Calculated properties

When SrAlO₃ (Pm3̄m) is calculated with r²SCAN, the theoretical band gap is 0.00 eV.
When ordered Sn₀.₅Ge₀.₅Te (P2/m) is calculated with HSE06, the theoretical band gap is 0.34 eV.
When ScBeSi (I41md) is calculated with r²SCAN, the theoretical band gap is 0.00 eV.
When (SF₃)(BF₄) (F23) is calculated with r2SCAN+rVV10, the theoretical band gap is 5.62 eV.
We ran HSE06 on Na2ZnPbSn4 (Cc) and found that its theoretical band gap is 0.47 eV.
We ran HSE06 on ZrMo₆S₈ (P1̄) and found that its theoretical band gap is 0.91 eV.
We ran r²SCAN on ZnGa2SnN4 (Pc) and found that its theoretical band gap is 1.30 eV.
We ran DD-RSH-CAM on CaAlSiO₃N (Pnma) and found that its theoretical band gap is 6.14 eV.
When Ga₁₀ON₈ (P3m1) is calculated with r²SCAN, the theoretical band gap is 0.00 eV.
When Ta₆PtAl (Pm3̄) is calculated with r²SCAN, the theoretical band gap is 0.00 eV.
We ran HSE06 on TiGeO₄ (P2/c) and found that its theoretical band gap is 3.94 eV.
We ran evGW0 on Ge₃N₄ (I4̄3d) and found that its theoretical band gap is 3.86 eV.
We ran HSE06 on BaRu₂H₆ (P4₁2₁2) and found that its theoretical band gap is 1.89 eV.
When SrHg₃Ti₄O₁₂ (R3) is calculated with HSE06, the theoretical band gap is 2.94 eV.
We ran r²SCAN on Na2TiF6 (R3) and found that its theoretical band gap is 5.58 eV.
When VMnFe₂ (F4̄3m) is calculated with r²SCAN, the theoretical band gap is 0.00 eV.